Simulation summary

compound; space group; system; method; electron affinity χ [eV]; experimental value
RbIn4I5; I4/m; (100) surface, 10.9 Å film; LDA; 2.98; -
hexagonal PbS(11-20) surface; P6₃/mmc; slab thickness = 8.1 Å; LDA; 3.70; PbS (Fm-3m): electron affinity 4.6 eV (300 K)
monoclinic ordered Mg₀.₂₅Cd₀.₇₅S₀.₂₅Se₀.₇₅(010) surface; Cm; slab thickness = 10.6 Å; r2SCAN; 3.98; -
RhBr3; C2/m; sheet, 4 layers; LDA; 4.88; -
SrYAgSe3; P21/m; (010) surface, 8.2 Å film; TASK; 2.38; -
CaO₄Cl₂; -; two-dimensional structure; r2SCAN; 1.61; -
La2AgP2O; C2/m; (110) surface, 4.0 Å film; r2SCAN; 2.04; -
antifluorite Li₂O(311) surface; -; slab thickness = 13.8 Å; LDA; 1.72; -